Calculated properties

triclinic Cs₂TlSb₇ (space group No. 2), (1̄11)-oriented surface by r2SCAN+rVV10 (remark: perhaps lowered by a distortion) => specific surface energy 0.15 J m-2
hexachlorobenzene (C₆Cl₆), (201̄)-oriented surface by r2SCAN+rVV10 => specific surface energy 0.13 J m-2
inverse trirutile Cr₂WO₆ (space group No. 136), (001)-oriented surface by r2SCAN+U => specific surface energy 1.66 J m-2
monoclinic Ca₅MnCl₁₂ (space group No. 12), (132̄)-oriented surface by r2SCAN+U+rVV10 => specific surface energy 0.38 J m-2
tetragonal Be₂GeS₄ (space group No. 82), (121)-oriented surface by r2SCAN meta-GGA (remark: may be polar) => specific surface energy 0.75 J m-2
orthorhombic Nb₂Zn₃Ga₃ (space group No. 69), (010)-oriented surface by r2SCAN meta-GGA => specific surface energy 1.45 J m-2
orthorhombic TiMoB₄ (space group No. 71), (112)-oriented surface by r2SCAN meta-GGA => specific surface energy 2.00 J m-2
ZnGeN2 (space group Pca21), (100) surface by r2SCAN meta-GGA => specific surface energy 2.08 J m-2
tetragonal FeNi₂Pt (space group No. 131), (112)-oriented surface by r2SCAN meta-GGA => specific surface energy 1.99 J m-2
trigonal ScHf₃Be₄Ge₄ (space group No. 164), (101̄4)-oriented surface by DFT (PBEsol) => specific surface energy 1.83 J m-2
trigonal TiNbS₄ (space group No. 164), (0001)-oriented surface by r2SCAN+rVV10 => specific surface energy 0.20 J m-2
orthorhombic MgCd₂S₃ (space group No. 36), (110)-oriented surface by r2SCAN meta-GGA => specific surface energy 0.49 J m-2
orthorhombic HfTaPt₄ (space group No. 38), (100)-oriented surface by r2SCAN meta-GGA => specific surface energy 1.78 J m-2
cubic Sc₃GaO (space group No. 221), (111)-oriented surface by DFT (PBEsol) => specific surface energy 1.52 J m-2
rhombohedral La₁₂Sc₇Ga₁₂SbO₄₈ (space group No. 148), (022̄1)-oriented surface by r2SCAN meta-GGA => specific surface energy 1.29 J m-2
G-Pr₂Si₂O₇, (104̄)-oriented surface by r2SCAN meta-GGA => specific surface energy 1.10 J m-2
trigonal Mg₂Ir₃Sb (space group No. 164), (101̄1)-oriented surface by r2SCAN meta-GGA => specific surface energy 1.52 J m-2
hexagonal LuYO₃ (space group No. 194), (101̄1)-oriented surface by r2SCAN meta-GGA => specific surface energy 1.42 J m-2
ordoñezite (ZnSb₂O₆), (100)-oriented surface by r2SCAN meta-GGA => specific surface energy 1.33 J m-2
monoclinic Na₂Pd₅P₃ (space group No. 15), (111)-oriented surface by r2SCAN meta-GGA => specific surface energy 0.61 J m-2
orthorhombic InPb₄Bi (space group No. 38), (001)-oriented surface by r2SCAN meta-GGA => specific surface energy 0.30 J m-2
tetragonal Ag₂Au₃ (space group No. 83), (100)-oriented surface by r2SCAN meta-GGA => specific surface energy 1.10 J m-2
LuAu2ScS4 (space group Pmc21), (100) surface by r2SCAN meta-GGA => specific surface energy 0.64 J m-2
tetragonal LaMg₁₂ (space group No. 139), (210)-oriented surface by r2SCAN meta-GGA => specific surface energy 0.90 J m-2
Ba4Bi2O (space group I4mm), (101) surface by r2SCAN+rVV10 => specific surface energy 0.63 J m-2
monoclinic CsTlGe₂Te₄ (space group No. 14), (210)-oriented surface by r2SCAN+rVV10 => specific surface energy 0.23 J m-2
2H-SnS₂, (0001)-oriented surface by r2SCAN+rVV10 => specific surface energy 0.14 J m-2
KSnAsTe (space group P4/mbm), (110) surface by r2SCAN+rVV10 (remark: may be polar) => specific surface energy 0.66 J m-2
orthorhombic Hf₃TiNi₂Pd₂Ge₄ (space group No. 35), (021)-oriented surface, no spin by r2SCAN meta-GGA => specific surface energy 1.97 J m-2
triclinic Y₈CoAl₇W₈O₄₈ (space group No. 1), (011)-oriented surface, no spin by r2SCAN+rVV10 (remark: may be polar) => specific surface energy 1.80 J m-2
BiCoTe (space group P213), (210) surface, no spin by r2SCAN+rVV10 => specific surface energy 0.88 J m-2
Ca2OBr2 (space group P21/m), (10-2) surface by r2SCAN meta-GGA => specific surface energy 0.22 J m-2